cubic Y2O3 (space group Ia-3), Al on Y's site next to a vacancy of O, in its lowest form at each charge
functional: DD-r2SCAN
remark: its two charges lie on unlike sites or axes; not checked against measurements
(+2/+1) charge transition level above the VBM: 4.14 eV
pressure coefficient of ε(+2/+1) − E_V: -13 meV/GPa
∂(E_CBM − ε(+2/+1))/∂P: 42 meV/GPa

single W impurity in organosilicate low-k glass (SiCOH) with one methyl group for each three Si, mean of per-cell minimum-energy sites
functional: DD-PBE0 on r2SCAN geometries
remark: not checked against measurements; the glass is a bond-switching model; this method may prefer other sites
(+2/+1) charge transition level above the VBM: 4.20 eV
(+1/0) charge transition level above the VBM: 5.18 eV

wurtzite AlN (space group P63mc), B on Al's site next to Hf on Al's site, in its lowest form at each charge
functional: DD-r2SCAN
remark: the spin is unsure; not checked against measurements
(0/−1) charge transition level above the VBM: 5.64 eV
pressure coefficient of ε(0/-1) − E_V: 44 meV/GPa
∂(E_CBM − ε(0/-1))/∂P: 0 meV/GPa

Cl adatom on free-standing monolayer SnO
functional: HSE06 hybrid DFT
remark: such values missed their lab check
(+1/−1) charge transition level above the VBM: 1.64 eV
(+1/−1) charge transition level below the CBM: 2.35 eV
ε(+1/-1) − E_vac: -4.46 eV

α-Al2O3, C(Al)-Ge(Al) pair, most stable geometry for each charge state
functional: HSE06 hybrid DFT
remark: not checked against measurements
(+2/+1) charge transition level above the VBM: 4.40 eV
pressure coefficient of ε(+2/+1) − E_V: -18 meV/GPa
∂(E_CBM − ε(+2/+1))/∂P: 70 meV/GPa

cubic BAs, Sc(B) defect
functional: G0W0 from r2SCAN + r2SCAN relaxation energies
remark: less sure for a partly filled d or f shell; a charge may not be stable; not converged with the cell's size; not checked against measurements
(+1/0) charge transition level above the VBM: 0.10 eV

β-Si3N4 (space group P63/m), P on Si's site next to interstitial O, net spin 1 μB at charge -2 and 0 μB at charge -3, in a metastable form at charge -3
functional: r2SCAN meta-GGA
remark: one charge is never the lowest (negative U); this method missed its lab check
(−2/−3) charge transition level above the VBM: 4.01 eV
(−2/−3) charge transition level below the CBM: 0.98 eV

AlAs, Al(As) defect, μ_tot(q = 0) = 2 μB, μ_tot(q = -1) = 1 μB
functional: r2SCAN meta-GGA
remark: this method missed its lab check
(0/−1) charge transition level above the VBM: 0.97 eV
(0/−1) charge transition level below the CBM: 0.84 eV

YAG (Y3Al5O12) (space group Ia-3d), Cl(i) defect
functional: G0W0 from r2SCAN + r2SCAN relaxation energies
remark: a lower state may be missing; the host's gap may be too narrow; the carriers probably lie mostly on the host's atoms; the guest may have taken a host atom's site; not converged with the cell's size; not checked against measurements
(0/−1) charge transition level above the VBM: 3.59 eV

an extra Rh atom in amorphous Na2Si2O5, mean over cells' lowest sites
functional: HSE06 on r2SCAN geometries
remark: not checked against measurements; a learned potential made the glass
(+3/+2) charge transition level above the VBM: 0.53 eV
(+2/+1) charge transition level above the VBM: 2.55 eV
(+1/−1) charge transition level above the VBM: 3.84 eV

zinc-blende GaP (space group F-43m), Ba on Ga's site
functional: r2SCAN with HSE06 band edges
remark: this method missed its lab check
(0/−1) charge transition level above the VBM: 1.12 eV
(0/−1) charge transition level below the CBM: 1.14 eV

zeta-Nb2O5, B(O) defect, 8f Wyckoff site, 2 Nb neighbours, mean distance 1.94 Å
functional: HSE06 hybrid DFT
remark: a lower state may be missing; an unsure finite-size correction; the host's gap is unsure
(+5/+4) charge transition level above the VBM: 3.26 eV
(+5/+4) charge transition level below the CBM: 0.82 eV

HfSiO4 (space group I4_1/amd), N(O) defect, N↑ − N↓ equivalent to 0 μB at q = +5 and 1 μB at q = +4, higher-lying local minimum at q = +4
functional: DD-r2SCAN
remark: it has rearranged away from the named sites; the same atoms are lower as another defect; an unsure charge correction
(+5/+4) charge transition level above the VBM: 2.54 eV
(+5/+4) charge transition level below the CBM: 6.05 eV

GaSb, Ga(Sb) defect, most stable geometry for each charge state
functional: r2SCAN meta-GGA
remark: not checked against measurements
(−1/−2) charge transition level above the VBM: 0.10 eV
pressure coefficient of ε(-1/-2) − E_V: 4 meV/GPa
∂(E_CBM − ε(-1/-2))/∂P: 137 meV/GPa

monoclinic ZrO2 (space group P2_1/c), C(O)-Sr(Zr) pair, most stable geometry for each charge state
functional: r2SCAN meta-GGA
remark: its two charges lie on unlike sites or axes; not checked against measurements
(0/−1) charge transition level above the VBM: 2.49 eV
pressure coefficient of ε(0/-1) − E_V: 28 meV/GPa
∂(E_CBM − ε(0/-1))/∂P: -27 meV/GPa

zinc-blende SiGe (space group F-43m), Cu on Si's site, an ordered alloy, net spin 0 μB at charge -1 and 1 μB at charge -2
functional: DD-r2SCAN
remark: the spin is unsure
(−1/−2) charge transition level above the VBM: 0.68 eV
(−1/−2) charge transition level below the CBM: 0.42 eV